At the GGA-PBE level, a (110) slab of ordered Rb0.5K0.5Cl (space group #123) (13.1 Å film) shows a VBM depth below vacuum of 6.1 eV.

At the GGA-PBE level, Si substituting for Sb in a sheet of BiSbSeTe2 (1 in 4) (remark: doubtful: it includes the strain energy of another functional's geometry) shows a substitutional energy of 1.1 eV.

At the r²SCAN level, a (001) slab of AlPO4 (space group #4) (4.5 Å film) shows an electron affinity of 2.3 eV.

According to GGA-PBE, BaPbTi2O6 (space group #107) (remark: doubtful: it relaxed to a cell whose proportions differ from the given one's by over 8%) has a calculated electronic band gap of 2.0 eV.

At the PET-OMat-S (machine-learned potential) level, ordered Al0.75Ga0.25Sb0.5As0.5 (space group #42) shows an E_f of -0.3 eV per atom.

According to r²SCAN+rVV10, a 2D sheet of NiPS4 (space group #12) (2 layers) (remark: doubtful: differences from other cells or methods may come from unequal k-meshes, smearings or other settings) has a spin polarization near the Fermi level of 99.89 %.

According to DFT-LDA, a 2D sheet of WReS4 (space group #12) (1 layer) has a calculated electronic band gap of 0.0 eV.

According to DFT-LDA, a (0001) slab of corundum V2O3 (4.7 Å film) (remark: doubtful: it includes the strain energy of another functional's geometry) has a specific surface energy of 2.2 J m⁻².

According to HSE, a (11-20) slab of ordered Cd0.5Hg0.5S0.5Se0.5 (space group #156) (8.4 Å film) has a calculated Eg (direct) of 2.176 eV.

At the GGA-PBE level, a (010) slab of ordered In0.6Al0.4P0.2As0.8 (space group #8) (6.3 Å film) shows a mean NN distance of 2.495 Å, a slab thickness between the outermost nuclei of 4.855 Å and a shortest interatomic distance d_min of 2.340 Å.

According to r²SCAN, CuAl2-type Zr2Ni has a DOS near EF (about ±0.4 eV) of 1.054 states/eV per atom.

According to GGA-PBEsol, the neutral N vacancy (next to 4 Ga) in ordered Ga0.75Al0.25N (space group #38) (32-atom cell) has a mean radial shift ⟨Δr⟩ of the defect's first neighbours (negative if inward) of -0.074 Å and a maximum host-atom displacement of 0.088 Å.

According to GGA-PBE, the (11-20) surface of delafossite PdCoO2 (space group R-3m) (4.3 Å film) has a DOS near EF (about ±0.2 eV) of 0.893 states/eV per atom.

At the GGA-PBE level, a Ge substitutional on Al (4-fold site) in RuCoAl4 (space group #166) (25% Ge) shows a lattice parameter a of 4.085 Å, a ⟨dNN⟩ (dopant site, 4-fold coordination) of 2.448 Å and a ΔV_atom/V_atom of 0.125 %.

At the rigid-ion Morse (force field) level, ordered ZnSn0.25Ge0.75O3 (space group #8) shows a volume per atom of 14 Å³ per atom.

At the GGA-PBE level, the (100) surface of CeFeCoP2 (space group I-4m2) (5.6 Å film) (remark: doubtful) shows a specific surface energy of 1.9 J m⁻².

According to optB88-vdW, the neutral Se vacancy (site 1 of 3) in ordered NbSe1.5Te0.5 (space group #156) (under +1% of biaxial strain in the (0001) plane, 24-atom cell) (remark: doubtful) has a DOS near EF (about ±0.4 eV) of 0.578 states/eV per atom.

At the GGA-PBE level, an Al substitutional on Sn in inverse spinel Mg2SnO4 (space group #74) (1 in 4) shows a total spin moment per cell of 1 μ_B and a maximum site-projected spin moment of 0.201 μ_B.

At the PBE+D3(BJ) level, a 2D sheet of ordered MoS0.5SeTe0.5 (space group #11) (1 layer) (remark: doubtful) shows an electron affinity of 3.7 eV.

According to GFN1-xTB (tight binding), a neutral Si vacancy (site 4 of 5) in Si5Ge4Sn (space group Imm2) (50-atom cell) has a calculated energy gap between occupied and unoccupied states of 0.000 eV.

At the PW91 level, the (11-20) surface of BiP (space group R3m) (10.2 Å film) (remark: doubtful: it includes the strain energy of another functional's geometry) shows a specific surface energy of 0.4 J m⁻².

According to GGA-PBEsol, a (110) slab of W2Cr5 (space group #12) (4.0 Å film) (remark: doubtful) has a calculated electronic band gap of 0.0 eV.

According to HSE, the (11-20) surface of InGa2ScN4 (space group P3m1) (8.4 Å film) has a VBM depth below vacuum of 5.5 eV.

According to DFT-LDA, the (100) surface of MoGe2 (space group Pnma) (9.5 Å film) has a DOS near EF (about ±0.2 eV) of 0.583 states/eV per atom.

According to GGA-PBE, the (11-20) surface of InGaAsSb (space group R3m) (4.4 Å film) has a specific surface energy of 0.3 J m⁻².

According to GGA-PBEsol, a (110) slab of CsCl-type NiAl (16.2 Å film) has a DOS near EF (about ±0.2 eV) of 0.482 states/eV per atom.

According to GGA-PBE, a (10-10) slab of wurtzite MgTe (space group #186) (11.9 Å film) (remark: doubtful: it includes the strain energy of another functional's geometry) has a specific surface energy of 0.3 J m⁻².

According to PBEsol+D3(BJ), neutral H in an interstitial position in ZnGeN2 (space group #156) (36-atom cell, from the pure elements) (remark: doubtful: it includes the strain energy of another functional's geometry) has a defect formation enthalpy ΔHf of 0.4 eV.

At the r²SCAN level, Ba3Zr2SnO9 (space group Cmmm) (remark: doubtful: it includes the strain energy of another functional's geometry) shows an E_f of -3.3 eV per atom.

According to GGA-PBE, ordered PbSi0.25Ge1.75 (space group #156) has a volume per atom of 30 Å³ per atom.

According to PBE+D3(BJ), Ge3Si2C (space group #156) has a DOS near EF (about ±0.2 eV) of 0.072 states/eV per atom.

According to GGA-PBEsol, a 2D sheet of Hf3S5Se (space group #146) (3 layers) has a VBM depth below vacuum of 6.2 eV.